Computed values

According to HISS, As_C-H_i in diamond (carbon) (spin state with total moment 1 μB for defect charge +1 and 0 μB for defect charge 0, metastable form of the defect at charge 0) (remark: the pair isn't bound at some charges; such values missed their lab check) has a vertical luminescence energy for conduction-band electron capture, initial defect charge +1 of 2.52 eV, a vertical defect-to-conduction-band transition energy, initial charge 0 of 3.11 eV, an Eem for hole capture at q = 0 (vertical, if radiative) of 2.91 eV and a vertical absorption energy for exciting a valence band electron to the defect at charge +1 of 3.50 eV. At the HSE06 level, the point defect Cu_i in α-alumina (R-3c, #167) (spin state with total moment 1 μB for defect charge 0 and 0 μB for defect charge -1, metastable form of the defect at charge -1) (remark: one charge is never the lowest (negative U); such barriers missed their lab check, and real ones can be far lower) shows a classical electron trapping barrier from configuration-coordinate potential energy curves, defect charge 0 before capture of 0.08 eV and a Marcus electron-capture barrier, q = 0 of 0.07 eV. According to r2SCAN ΔSCF on HSE06 geometries, a Zn atom (bonded to 3 O at 1.97 to 2.06 Å and 1 Zn at 2.79 Å; 1.8 Å from the defect's centre; 5.6 Å into the amorphous InGaZn4O7 from the interface) at an O vacancy (charge 0; 5.5 Å into the amorphous InGaZn4O7 from the interface) in a stack of a-HfO2/a-InGaZn4O7 stack (remark: atoms' shifts narrowly missed their lab check; one small model of the interface) has a Zn 2p core-level shift relative to the same atom in the defect-free structure of 0.06 eV. According to r2SCAN, N diffusion along the coincidence interface of Mo(110) with N-terminated wurtzite AlN(000-1) (surface cell ratio 6:5, misorientation 19.5°, ε1 = 1.4% and ε2 = -0.6% in AlN) (remark: this method missed its lab check; an idealized interface) has a Q along [-111] (formation + migration) of 1.92 eV, a Q along [1-12] (formation + migration) of 1.94 eV, an activation energy in the easiest direction minus the bulk value of 1.13 eV and a segregation-corrected activation energy difference, Qgb + E_seg − Q_bulk (easiest direction) of -0.50 eV. At the r2SCAN level, the F-43m InP host with carbon incorporated at 1.56% of the indium lattice positions (3.1×10²⁰ cm⁻³) (periodic neutral dopants, r2SCAN+rVV10 lattice of the undoped material, dopant site symmetry 3m, SOC not included) (remark: not checked against measurements; another form is close in energy, and other methods may prefer it) shows a host-core-aligned shift of the valence band maximum (VBM) with doping of -0.013 eV, a valence-band-edge spectral weight after doping of 78 %, a C character of the VBM of 1.0 %, an Ev(minority spin) − Ev(majority spin) of 0.027 eV, a shift of the conduction band minimum on doping, referenced to the host atomic cores of -0.195 eV and an unfolded weight at the conduction band edge Ec of 61 %. According to PBEsol on HSE06 geometries, F_O-H_i in o-hafnium oxide (Pca21, #29) (charge -1, spin 1/2, on the O site with 3 Hf at a mean 2.10 Å, about C1 symmetry, nucleus: F with 1 H at 2.09 Å and 4 Hf at 2.09 to 2.67 Å, part of the defect, 2.54 Å from the atom with the most spin) (remark: this charge is never the stable one; the electron may be partly the host's own; in a test radical the isotropic part was over 25% off the all-electron value) has a ¹⁹F isotropic hyperfine interaction A_iso of 51.9 MHz and an axial component b of the fluorine-19 hyperfine interaction (A∥ = a_iso + 2b) of 19.1 MHz. At the r2SCAN level, lanthanum and phosphorus co-doped tetragonal-phase Hf0.5Zr0.5O2 (P42/nmc), at 3.12% and 3.12% of cation sites, respectively (unstressed, disorder represented by a single Hf15Zr15LaPO64 quasirandom cell) (remark: not checked against measurements; the tetragonal cell has distorted in this method) shows a min(apc, bpc, cpc) of 5.097 Å, a bpc (apc ≤ bpc ≤ cpc) of 5.099 Å and a longest pseudocubic axis of 5.234 Å. According to TASK on r2SCAN geometries, the F-43m GaSb host with germanium incorporated at 1.56% of the antimony lattice positions (2.7×10²⁰ cm⁻³) (neutral dopant repeated periodically, cell clamped at the dopant-free r2SCAN+rVV10 lattice, SO coupling ignored) (remark: not checked against measurements) has a theoretical Eg (undoped host) of 0.906 eV. According to LC-ωPBE-D3(BJ)/SMD//B3LYP-D4, Si–Ge oxidation by HOCl(aq) in SiGe modeled as the SiH2(GeH3)-GeH3 cluster (3 additional explicit waters, etchant concentration 1 mol L⁻¹, via a stepwise oxidation mechanism, not the lowest route located) (remark: this method missed its lab check; only the oxidant's O transfer was searched, and its Cl transfer may be much faster; ωB97M-V's barriers for Ge and SiGe are far above those from measured etch rates) has a maximum Gibbs energy rise from the reactants or any minimum to a later transition state at 25 °C of 134.4 kJ mol⁻¹. According to HSE06 ΔSCF on r2SCAN+rVV10 geometries, a surface Ga atom (bonded to 3 As, and to Cl of the adsorbate; 0.2 Å below the adsorbate-free surface's top heavy atom) beside reacted SiHCl3 (split into Cl2HSi (on As) and Cl (on Ga)) on bare GaAs(110) (coverage 0.74 per nm²) (remark: its lab check passed, but had no case like this; its calibration, in a metal, may not carry over; other products may be lower) has a binding energy Eb of the gallium 2p3/2 level with respect to the vacuum level of the surface without adsorbates (calibrated to one measured line) of 1122.01 eV. According to HSE06 on r2SCAN geometries, an O atom (bonded to 3 In and 1 Ga; 3.98 Å from the defect) at interstitial H (charge +1; as a hydroxyl; nearest metals In at 2.7 Å, In at 2.7 Å, In at 2.8 Å, Ga at 3.0 Å and Ga at 3.4 Å) in amorphous In-Ga oxide (In:Ga = 1:1) (remark: such values missed their lab check; a learned potential made the glass) has a ¹⁷O quadrupolar coupling constant C_Q of -2.62 MHz. According to r2SCAN+rVV10, CO2 on mono-H-terminated Ge(100)-(2×1), both dimer atoms carrying one H each (non-dissociative adsorption, θ = 0.78 nm⁻²) has an E_def,surf of 0.00 eV, an adsorbate distortion energy of 0.00 eV, an interaction energy of adsorbate and substrate frozen in their adsorbed geometries of -0.20 eV, an Ec^nl contribution to E_ads of -0.13 eV, a ΔZPE_ads of 0.01 eV and a highest adsorbate harmonic frequency of 2405 cm^-1.